[Ga(C6H5N3)(H2O)5]³⁺ dissolved in water, octahedral, singlet, ligand bound by 1 ring N, protonated at ring N; ligand, in any protonation state: benzotriazole; B3LYP-D4/C-PCM with no outer waters; Ga–N(ring) bond length 2.011 Å; shortest Ga–O_w bond distance 2.007 Å; longest Ga–water bond distance 2.022 Å